{"compound": "substitutionally doped 2H-WS₂ (P63/mmc, Se on S, site fraction 6.25%, N_Se = 2.3×10²¹ cm⁻³)", "system": "neutral dopants periodically arranged in the layered bulk, cell fixed to the undoped r2SCAN+rVV10 one, spin-orbit interaction omitted", "method": "HSE06 on r2SCAN+rVV10 geometries", "remark": "not checked against measurements", "VBM energy of the doped crystal relative to the pristine VBM, after alignment at the host cores [eV]": 0.003, "unfolded spectral weight of the valence band maximum [%]": 100, "Se-projected weight of the valence-band edge [%]": 1.6, "change in CBM energy due to doping, with the host atom cores as reference [eV]": -0.030, "spectral weight retained by the conduction band edge [%]": 99, "selenium character of the conduction band edge [%]": 3.5}